MgZn2-type Os<sub>2</sub>Sc / vdW-DF3-opt2 / spin magnetic moment μ<sub>S</sub> on the osmium atom: 0.00 μB
β-pyrochlore CsO<sub>6</sub>Os<sub>2</sub> / PBE+D3 / spin magnetic moment μ<sub>S</sub> on the osmium atom: 0.00 μB